formula; space group; functional; remark; B/G ratio; longitudinal sound velocity vL [km s⁻¹]; sound velocity vT (shear mode) [km s⁻¹]; average sound velocity [km s⁻¹]; Debye temperature (ΘD) [K]; amorphous limit of the lattice thermal conductivity [W/m·K]
YCuZn11; C2/m, no. 12; r²SCAN; metallic, and in good metals electrons carry most of the heat; 1.73; 4.82; 2.75; 3.06; 371; 0.95
Zr4InC2Te; P-6m2; r²SCAN; metallic, and in good metals electrons carry most of the heat; 1.44; 5.95; 3.57; 3.95; 446; 1.0